We ran PBEsol ΔSCF on r2SCAN+rVV10 geometries on an As atom (bonded to 4 Mo of the surface) of reacted AsH3 (split into As (on Mo) and 3 × H (on Mo)) on adsorbate-free Mo(110) (coverage 0.89 per nm²) (remark: not checked against measurements; other products may be lower) and found that its As 3d5/2 BE shift from As with 3 bonded H neighbors in AsH₃ vapor (WF of the adsorbate-free surface added) is -3.87 eV.